Computed values

With transition-state theory on r2SCAN+rVV10, we obtain for the reaction O-H* + Ru(cymene)(chd) → O-Ru(cymene)(chd·H)* (Ru(cymene)(chd) = (1,3-cyclohexadiene)(p-cymene)ruthenium) at a full inhibitor layer of acetic acid (bound by AcOH + OH* → C2H3O2* + H2O; 3.4 per nm²) on amorphous SiO₂ film surface with an areal OH density of 4.1/nm² (at a gas pressure of 10 Pa, in a 1.45 nm² simulation cell) (remark: not checked against measurements; a spectator ligand has slipped on or left its metal; no saddle was found; one patch of a glass that a learned potential made; the product can fall back, so it assumes a further step that takes 1 s; the products lie above the transition state; the slab has a lower form; with estimated vibrations) a log10 of the net turnover frequency in s⁻¹ at 150 °C, neglecting competing reactions of -29.0, a log10 of the net turnover frequency in s⁻¹ at 250 °C, neglecting competing reactions of -26.6 and a log10 of the net turnover frequency in s⁻¹ at 350 °C, neglecting competing reactions of -24.9.
Calculations on the reaction [C2H5O]* + Hf(MeCp)2Me(OMe) → Me* + [C2H5O]Hf(MeCp)2(OMe) (Hf(MeCp)2Me(OMe) = methoxo(methyl)bis(methylcyclopentadienyl)hafnium) at a full inhibitor layer of ethanol (bound by EtOH → C2H5O* + ½ H2; 4.7 per nm²) on bare (111) face of copper (at a gas pressure of 10 Pa, in a 1.48 nm² simulation cell) with transition-state theory on optB88-vdW//r2SCAN+rVV10 (remark: not checked against measurements; an unconfirmed saddle; the separated products may be too high; with estimated vibrations) yield a log10 of the net turnover frequency in s⁻¹ at 150 °C, neglecting competing reactions of -8.2, a log10 of the net turnover frequency in s⁻¹ at 250 °C, neglecting competing reactions of -7.1 and a log10 of the net turnover frequency in s⁻¹ at 350 °C, neglecting competing reactions of -6.3.
With transition-state theory on HSE06-D3(BJ)//r2SCAN+rVV10, we obtain for the reaction N-H* + HfI4 → N-HfI3* + HI at a full inhibitor layer of acetic acid (bound by AcOH + NH2* → C2H3O2* + NH3; 4.3 per nm²), less one molecule per cell, on amorphous Si₃N₄ surface with 4.3 NH₂ nm⁻² and 4.3 NH nm⁻² (at a gas pressure of 10 Pa, in a 1.16 nm² simulation cell) (remark: not checked against measurements; its edge-sharing tetrahedra may be unusually reactive; one patch of a glass that a learned potential made; the slab has a lower form; with estimated vibrations) a log10 of the net turnover frequency in s⁻¹ at 150 °C, neglecting competing reactions of -7.7, a log10 of the net turnover frequency in s⁻¹ at 250 °C, neglecting competing reactions of -3.7 and a log10 of the net turnover frequency in s⁻¹ at 350 °C, neglecting competing reactions of -1.0.
Calculations on the reaction O-[C3H9Si]* + MoO2Cl2 → O-MoO2Cl* + [C3H9Si]Cl at a full inhibitor layer of (dimethylamino)trimethylsilane (bound by SiMe3(NMe2) + H* → SiC3H9* + C2H7N; 3.0 per nm²) on hydroxylated monoclinic ZrO₂(1̄11) with 4.5 bridging OH nm⁻² (at a gas pressure of 10 Pa, in a 1.33 nm² simulation cell) with transition-state theory on ωB97M-V//r2SCAN+rVV10 (remark: not checked against measurements; from a constrained structure, not a true saddle; the top may be a constrained point on the way into the layer; with estimated vibrations) yield a log10 of the net turnover frequency in s⁻¹ at 250 °C, neglecting competing reactions of -8.3, a log10 of the net turnover frequency in s⁻¹ at 400 °C, neglecting competing reactions of -6.9 and a log10 of the net turnover frequency in s⁻¹ at 550 °C, neglecting competing reactions of -6.0.
Calculations on the reaction RuCpEt(CO)2 → Ru(C5H5)(CO)2* + Et* (RuCpEt(CO)2 = dicarbonyl(cyclopentadienyl)(ethyl)ruthenium) on Cu₂O(100) with 5.6 bridging OH per 100 Å² (model for the native oxide on copper) (at a gas pressure of 10 Pa, in a 1.43 nm² simulation cell) with transition-state theory on rev-vdW-DF2//r2SCAN+rVV10 (remark: this method missed its lab check on sticking probabilities; the path runs on past a lower product; the product can fall back, so it assumes a further step that takes 1 s; the saddle covers only part of the step; with estimated vibrations) yield a log10 of the net turnover frequency in s⁻¹ at 150 °C, neglecting competing reactions of -21.9, a log10 of the net turnover frequency in s⁻¹ at 250 °C, neglecting competing reactions of -20.5, a log10 of the net turnover frequency in s⁻¹ at 350 °C, neglecting competing reactions of -19.6 and a log10 of the net turnover frequency in s⁻¹ at 450 °C, neglecting competing reactions of -19.0.
Calculations on the reaction [O]* + Hf(NMe2)4 → NMe2* + [O]Hf(NMe2)3 (Hf(NMe2)4 = tetrakis(dimethylamido)hafnium) at a full inhibitor layer of butanoic acid (bound by nPrCOOH → C4H7O* + O* + ½ H2; 4.0 per nm²) on bare (110) face of tungsten (at a gas pressure of 10 Pa, in a 1.48 nm² simulation cell) with transition-state theory on rev-vdW-DF2//r2SCAN+rVV10 (remark: not checked against measurements; an upper limit; from a constrained structure, not a true saddle; the final products' energy is unknown; the true top may be higher; with estimated vibrations) yield a log10 of the net turnover frequency in s⁻¹ at 150 °C, neglecting competing reactions of -23.1, a log10 of the net turnover frequency in s⁻¹ at 250 °C, neglecting competing reactions of -20.0 and a log10 of the net turnover frequency in s⁻¹ at 350 °C, neglecting competing reactions of -17.8.
With transition-state theory on rev-vdW-DF2//r2SCAN+rVV10, we obtain for the reaction [C4H9S]* + Hf(NO3)4 → NO3* + [C4H9S]Hf(NO3)3 at a full inhibitor layer of butanethiol (bound by BuSH → C4H9S* + ½ H2; 5.7 per nm²) on bare (0001) face of ruthenium (at a gas pressure of 10 Pa, in a 1.57 nm² simulation cell) (remark: not checked against measurements; from a constrained structure, not a true saddle; the adsorbed precursor is ionized, so this holds only at about one per cell; the final products' energy is unknown; with estimated vibrations) a log10 of the net turnover frequency in s⁻¹ at 150 °C, neglecting competing reactions of -46.7, a log10 of the net turnover frequency in s⁻¹ at 250 °C, neglecting competing reactions of -38.1 and a log10 of the net turnover frequency in s⁻¹ at 350 °C, neglecting competing reactions of -32.3.
Calculations on the reaction O-H* + HfCp(NMe2)3 → O-Hf(C5H5)(NMe2)2* + HNMe2 (HfCp(NMe2)3 = (cyclopentadienyl)tris(dimethylamido)hafnium) at a full inhibitor layer of butylphosphonic acid (bound by BuPO3H2 + OH* → PC4H10O3* + H2O; 3.3 per nm²) on amorphous HfO₂ film surface with an areal OH density of 6.7/nm² (at a gas pressure of 10 Pa, in a 1.19 nm² simulation cell) with transition-state theory on HSE06-D3(BJ)//r2SCAN+rVV10 (remark: not checked against measurements; from a constrained structure, not a true saddle; one patch of a glass that a learned potential made; the final products' energy is unknown; with estimated vibrations) yield a log10 of the net turnover frequency in s⁻¹ at 150 °C, neglecting competing reactions of -55.6, a log10 of the net turnover frequency in s⁻¹ at 250 °C, neglecting competing reactions of -46.4 and a log10 of the net turnover frequency in s⁻¹ at 350 °C, neglecting competing reactions of -40.1.
Calculations on the reaction [C5H7O2]* + MoCl5 → Cl* + [C5H7O2]MoCl4* at a full inhibitor layer of acetylacetone (enol) (bound by Hacac + OH* → C5H7O2* + H2O; 3.1 per nm²) on amorphous Ta₂O₅ film surface with an areal OH density of 4.7/nm² (at a gas pressure of 10 Pa, in a 1.27 nm² simulation cell) with transition-state theory on HSE06-D3(BJ)//r2SCAN+rVV10 (remark: not checked against measurements; a higher saddle may lie on the way; an unconfirmed saddle; in the adsorbed product the ligand only bridges to the surface; one patch of a glass that a learned potential made; the product can fall back, so it assumes a further step that takes 1 s; the slab has a lower form; with estimated vibrations) yield a log10 of the net turnover frequency in s⁻¹ at 250 °C, neglecting competing reactions of -8.0, a log10 of the net turnover frequency in s⁻¹ at 400 °C, neglecting competing reactions of -9.1 and a log10 of the net turnover frequency in s⁻¹ at 550 °C, neglecting competing reactions of -9.8.
Calculations on the reaction [C4H9S]* + MoCl5 → Cl* + [C4H9S]MoCl4 at a full inhibitor layer of butanethiol (bound by BuSH + OH* → C4H9S* + H2O; 4.1 per nm²) on a-MoO₃ with 4.1 OH/nm² (Mo native oxide model) (at a gas pressure of 10 Pa, in a 1.46 nm² simulation cell) with transition-state theory on r2SCAN+rVV10 (remark: not checked against measurements; a lower path may exist; from a constrained structure, not a true saddle; one patch of a glass that a learned potential made; with estimated vibrations) yield a log10 of the net turnover frequency in s⁻¹ at 250 °C, neglecting competing reactions of -7.3, a log10 of the net turnover frequency in s⁻¹ at 400 °C, neglecting competing reactions of -5.8 and a log10 of the net turnover frequency in s⁻¹ at 550 °C, neglecting competing reactions of -4.8.
Calculations on the reaction MoCl5 → MoCl4* + Cl* at a full inhibitor layer of aniline (bound by aniline → C6H6N* + ½ H2; 2.6 per nm²), less one molecule per cell, on bare (110) face of molybdenum (at a gas pressure of 10 Pa, in a 1.54 nm² simulation cell) with transition-state theory on optB88-vdW//r2SCAN+rVV10 (remark: not checked against measurements; an upper limit; with estimated vibrations) yield a log10 of the net turnover frequency in s⁻¹ at 250 °C, neglecting competing reactions of 4.1, a log10 of the net turnover frequency in s⁻¹ at 400 °C, neglecting competing reactions of 4.1 and a log10 of the net turnover frequency in s⁻¹ at 550 °C, neglecting competing reactions of 4.0.
With transition-state theory on optB88-vdW//r2SCAN+rVV10, we obtain for the reaction [CH3O3S]* + MoCl5 → Cl* + [CH3O3S]MoCl4 at a full inhibitor layer of methanesulfonic acid (bound by MeSO3H + OH* → CH3SO3* + H2O; 3.6 per nm²), less one molecule per cell, on amorphous Al₂O₃ film surface with an areal OH density of 7.2/nm² (at a gas pressure of 10 Pa, in a 1.11 nm² simulation cell) (remark: not checked against measurements; from a constrained structure, not a true saddle; in the adsorbed product the ligand only bridges to the surface; one patch of a glass that a learned potential made; the slab has a lower form; with estimated vibrations) a log10 of the net turnover frequency in s⁻¹ at 250 °C, neglecting competing reactions of -1.0, a log10 of the net turnover frequency in s⁻¹ at 400 °C, neglecting competing reactions of 0.4 and a log10 of the net turnover frequency in s⁻¹ at 550 °C, neglecting competing reactions of 1.0.
With transition-state theory on HSE06-D3(BJ)//r2SCAN+rVV10, we obtain for the reaction [C2H5O]* + Hf(NMe2)4 → NMe2* + [C2H5O]Hf(NMe2)3 (Hf(NMe2)4 = tetrakis(dimethylamido)hafnium) at a full inhibitor layer of ethanol (bound by EtOH + OH* → C2H5O* + H2O; 4.1 per nm²), less one molecule per cell, on amorphous TiO₂ film surface with an areal OH density of 4.1/nm² (at a gas pressure of 10 Pa, in a 1.46 nm² simulation cell) (remark: not checked against measurements; a higher saddle may lie on the way; in the adsorbed product the ligand only bridges to the surface; no saddle was found; one patch of a glass that a learned potential made; the products lie above the transition state; with estimated vibrations) a log10 of the net turnover frequency in s⁻¹ at 150 °C, neglecting competing reactions of 1.7, a log10 of the net turnover frequency in s⁻¹ at 250 °C, neglecting competing reactions of 2.9 and a log10 of the net turnover frequency in s⁻¹ at 350 °C, neglecting competing reactions of 2.9.
With transition-state theory on rev-vdW-DF2//r2SCAN+rVV10, we obtain for the reaction Mo(PhEt)2 → C16H19Mo* + H* (by C-H scission, on the surface's metal atoms; Mo(PhEt)2 = bis(ethylbenzene)molybdenum) at a full inhibitor layer of butanal (bound by butanal → C4H7O* + ½ H2; 5.6 per nm²), less one molecule per cell, on clean TiN(100) (at a gas pressure of 10 Pa, in a 1.78 nm² simulation cell) (remark: not checked against measurements; from a constrained structure, not a true saddle; the final products' energy is unknown; with estimated vibrations) a log10 of the net turnover frequency in s⁻¹ at 150 °C, neglecting competing reactions of -22.8, a log10 of the net turnover frequency in s⁻¹ at 250 °C, neglecting competing reactions of -18.8 and a log10 of the net turnover frequency in s⁻¹ at 350 °C, neglecting competing reactions of -16.0.
With transition-state theory on r2SCAN+rVV10, we obtain for the reaction O-H* + SiMe3(NMe2) → O-SiMe3* + HNMe2 (SiMe3(NMe2) = (dimethylamino)trimethylsilane) on amorphous InGaZnO₄ film surface with an areal OH density of 6.9/nm² (at a gas pressure of 10 Pa, in a 1.16 nm² simulation cell) (remark: this method missed its lab check on sticking probabilities; one patch of a glass that a learned potential made; the slab has a lower form) a log10 of the net turnover frequency in s⁻¹ at 150 °C, neglecting competing reactions of 1.5, a log10 of the net turnover frequency in s⁻¹ at 250 °C, neglecting competing reactions of 0.7, a log10 of the net turnover frequency in s⁻¹ at 350 °C, neglecting competing reactions of 0.2 and a log10 of the net turnover frequency in s⁻¹ at 450 °C, neglecting competing reactions of -0.2.